Calculated properties

Crystal, Case, Functional, Remark, Equilibrium defect charge state across the full band gap of InP [e]
interstitial H near the interface of HfO2 on In-terminated InP(001), "4.3 Å into the amorphous HfO2 from interface 1, the upper cation-terminated (001) face of InP against HfO2, bonded to 1 O at charge +1, bonded to 3 Hf at charge -1", HISS, one site in one model; shallow levels aren't counted; includes a wider rearrangement of the stack, 1